Computed values

We ran transition-state theory on r2SCAN+rVV10 on dicarbonyl(cyclopentadienyl)(ethyl)ruthenium adsorbed on a full inhibitor layer of acetic acid (bound by AcOH + NH2* → C2H3O2* + NH3; 4.3 per nm²), less one molecule per cell, on amorphous Si3N4 with surface densities of 4.3 NH2 and 4.3 NH per nm² (supercell area of 1.16 nm²) (remark: not checked against measurements; one patch of a glass that a learned potential made; the slab has a lower form; with estimated vibrations) and found that its Arrhenius Ea for molecular desorption at 250 °C is 0.75 eV, its log10 of the pre-exponential factor for molecular desorption in s⁻¹ at 250 °C is 17.9, its log10 of the molecular desorption rate constant in s⁻¹ at 150 °C is 9.0, its log10 of the molecular desorption rate constant in s⁻¹ at 250 °C is 10.7 and its log10 of the molecular desorption rate constant in s⁻¹ at 350 °C is 11.9.
When MoOCl4 adsorbed on a full inhibitor layer of bis(dimethylamino)dimethylsilane (bound by SiMe2(NMe2)2 + H* → SiC4H12N* + C2H7N; 2.1 per nm²), less one molecule per cell, on OH-terminated amorphous SiO2 (4.1 OH nm⁻²) (supercell area of 1.45 nm²) is calculated with transition-state theory on optB88-vdW//r2SCAN+rVV10 (remark: not checked against measurements; one patch of a glass that a learned potential made; the adsorbed precursor is ionized, so this holds only at about one per cell; the reference layer relaxed to a lower form; the slab has a lower form; with estimated vibrations), the Arrhenius Ea for molecular desorption at 400 °C is 0.84 eV, the log10 of the molecular desorption rate constant in s⁻¹ at 250 °C is 8.5, the log10 of the molecular desorption rate constant in s⁻¹ at 400 °C is 10.3 and the log10 of the molecular desorption rate constant in s⁻¹ at 550 °C is 11.4.
We ran transition-state theory on r2SCAN+rVV10 on bis(tert-butylimido)bis(dimethylamido)molybdenum adsorbed on a full inhibitor layer of (dimethylamino)trimethylsilane (bound by SiMe3(NMe2) → SiC5H14N* + ½ H2; 2.0 per nm²), less one molecule per cell, on clean molybdenum (110) surface (supercell area of 1.54 nm²) (remark: not checked against measurements; with estimated vibrations) and found that its Arrhenius Ea for molecular desorption at 250 °C is 3.34 eV, its log10 of the pre-exponential factor for molecular desorption in s⁻¹ at 250 °C is 23.3, its log10 of the molecular desorption rate constant in s⁻¹ at 150 °C is -16.5, its log10 of the molecular desorption rate constant in s⁻¹ at 250 °C is -8.9 and its log10 of the molecular desorption rate constant in s⁻¹ at 350 °C is -3.8.
We ran transition-state theory on ωB97M-V//r2SCAN+rVV10 on tetrakis(tert-butoxo)hafnium adsorbed on a full inhibitor layer of butylphosphonic acid (bound by BuPO3H2 + OH* → PC4H10O3* + H2O; 3.3 per nm²) on amorphous HfO2 with 6.7 OH per nm² (1.19 nm² cell) (remark: not checked against measurements; crowded by its periodic images; one patch of a glass that a learned potential made; with estimated vibrations) and found that its Arrhenius Ea for molecular desorption at 250 °C is 1.03 eV, its log10 of the molecular desorption rate constant in s⁻¹ at 150 °C is 8.5, its log10 of the molecular desorption rate constant in s⁻¹ at 250 °C is 10.9 and its log10 of the molecular desorption rate constant in s⁻¹ at 350 °C is 12.4.
We ran transition-state theory on r2SCAN+rVV10 on HfCl4 adsorbed on a full inhibitor layer of 1,3-dimethylimidazol-2-ylidene (bound by IMe → C5H7N2* + ½ H2; 3.4 per nm²), less one molecule per cell, on bare W(110) (1.48 nm² cell) (remark: not checked against measurements; a better pose may have been missed; with estimated vibrations) and found that its Arrhenius Ea for molecular desorption at 250 °C is 0.55 eV, its log10 of the pre-exponential factor for molecular desorption in s⁻¹ at 250 °C is 16.5, its log10 of the molecular desorption rate constant in s⁻¹ at 150 °C is 9.9, its log10 of the molecular desorption rate constant in s⁻¹ at 250 °C is 11.2 and its log10 of the molecular desorption rate constant in s⁻¹ at 350 °C is 12.0.
We ran transition-state theory on r2SCAN+rVV10 on tetrakis(dimethylamido)hafnium adsorbed on a full inhibitor layer of aniline (bound by aniline + OH* → C6H6N* + H2O; 3.9 per nm²), less one molecule per cell, on OH-terminated amorphous Ta2O5 (4.7 OH nm⁻²) (supercell area of 1.27 nm²) (remark: not checked against measurements; one patch of a glass that a learned potential made; the slab has a lower form; with estimated vibrations) and found that its Arrhenius Ea for molecular desorption at 250 °C is 0.67 eV, its log10 of the pre-exponential factor for molecular desorption in s⁻¹ at 250 °C is 19.1, its log10 of the molecular desorption rate constant in s⁻¹ at 150 °C is 11.0 and its log10 of the molecular desorption rate constant in s⁻¹ at 250 °C is 12.6.
When bis(diethylamino)silane adsorbed on a full inhibitor layer of (dimethylamino)trimethylsilane (bound by SiMe3(NMe2) → SiC5H14N* + ½ H2; 1.9 per nm²), less one molecule per cell, on clean ruthenium (0001) surface (supercell area of 1.57 nm²) is calculated with transition-state theory on r2SCAN+rVV10 (remark: not checked against measurements; the inhibitors move aside, over an unknown barrier; with estimated vibrations), the Arrhenius Ea for molecular desorption at 250 °C is 3.89 eV, the log10 of the pre-exponential factor for molecular desorption in s⁻¹ at 250 °C is 20.5, the log10 of the molecular desorption rate constant in s⁻¹ at 150 °C is -25.8, the log10 of the molecular desorption rate constant in s⁻¹ at 250 °C is -16.9 and the log10 of the molecular desorption rate constant in s⁻¹ at 350 °C is -10.9.
When MoCl5 adsorbed on a full inhibitor layer of isopropanol (bound by iPrOH + OH* → C3H7O* + H2O; 3.6 per nm²), less one molecule per cell, on OH-terminated amorphous Al2O3 (7.2 OH nm⁻²) (supercell area of 1.11 nm²) is calculated with transition-state theory on r2SCAN+rVV10 (remark: not checked against measurements; one patch of a glass that a learned potential made; the slab has a lower form; with estimated vibrations), the Arrhenius Ea for molecular desorption at 400 °C is 0.89 eV, the log10 of the pre-exponential factor for molecular desorption in s⁻¹ at 400 °C is 19.2, the log10 of the molecular desorption rate constant in s⁻¹ at 250 °C is 10.7 and the log10 of the molecular desorption rate constant in s⁻¹ at 400 °C is 12.6.
We ran transition-state theory on r2SCAN+rVV10 on tricarbonyl(2,3-dimethylbutadiene)ruthenium adsorbed on a full inhibitor layer of 3-hexyne (bound by hexyne → C6H9* + ½ H2; 2.8 per nm²), less one molecule per cell, on bare TiN(100) (1.78 nm² cell) (remark: not checked against measurements; its electronic state is in doubt; the adsorbed precursor has a lower state, perhaps behind a barrier; with estimated vibrations) and found that its Arrhenius Ea for molecular desorption at 250 °C is 0.95 eV, its log10 of the pre-exponential factor for molecular desorption in s⁻¹ at 250 °C is 20.4, its log10 of the molecular desorption rate constant in s⁻¹ at 150 °C is 9.1, its log10 of the molecular desorption rate constant in s⁻¹ at 250 °C is 11.2 and its log10 of the molecular desorption rate constant in s⁻¹ at 350 °C is 12.7.
We ran transition-state theory on optB88-vdW//r2SCAN+rVV10 on pyridine adsorbed on OH-terminated amorphous TiO2 (4.1 OH nm⁻²) (supercell area of 1.46 nm²) (remark: not checked against measurements; one patch of a glass that a learned potential made) and found that its Arrhenius Ea for molecular desorption at 250 °C is 1.26 eV, its log10 of the molecular desorption rate constant in s⁻¹ at 150 °C is 2.0, its log10 of the molecular desorption rate constant in s⁻¹ at 250 °C is 4.9, its log10 of the molecular desorption rate constant in s⁻¹ at 350 °C is 6.9 and its log10 of the molecular desorption rate constant in s⁻¹ at 450 °C is 8.2.
When SiH2Cl2 adsorbed on clean Si0.5Ge0.5(100)-p(2×2) with buckled dimers (supercell area of 1.22 nm²) is calculated with transition-state theory on HSE06-D3(BJ)//r2SCAN+rVV10 (remark: not checked against measurements; a lower, reacted state exists; one random arrangement of the alloy), the Arrhenius Ea for molecular desorption at 250 °C is 0.52 eV, the log10 of the molecular desorption rate constant in s⁻¹ at 150 °C is 9.5, the log10 of the molecular desorption rate constant in s⁻¹ at 250 °C is 10.7, the log10 of the molecular desorption rate constant in s⁻¹ at 350 °C is 11.5 and the log10 of the molecular desorption rate constant in s⁻¹ at 450 °C is 12.0.